When CHC* + O* → C2* + OH* on Mo(110) is calculated with rev-vdW-DF2 (remark: this method missed its lab check), the activation barrier from the separately adsorbed reactants is 1.70 eV.

When the reaction Me-amd* + O* → CH3NC(CH3)NCH2* + OH* on Ru(10-11) (Me-amd: N,N'-dimethylacetamidinate) is calculated with RPBE//rev-vdW-DF2, the activation barrier from the separately adsorbed reactants is 1.64 eV.

We ran RPBE//rev-vdW-DF2 on the reaction Rh(CH2CHCHCH2)(Cp)* + O* → Rh(Cp)* + CH2CHCHCH2O* on Rh(111) (remark: DFT didn't follow the whole path) and found that its activation barrier from the separately adsorbed reactants is 2.58 eV.

We ran optB88-vdW//rev-vdW-DF2 on the reaction NH* + O* → OH* + N* on Ir(211) (remark: the same calculation in rev-vdW-DF2 missed its lab check) and found that its activation barrier from the separately adsorbed reactants is 1.17 eV.

We ran optB88-vdW//rev-vdW-DF2 on the reaction CH2C(O)CHNCH* + O* → CH2C(O)CHNC* + OH* on Cu(111) (remark: the same calculation in rev-vdW-DF2 missed its lab check) and found that its activation barrier from the separately adsorbed reactants is 0.33 eV.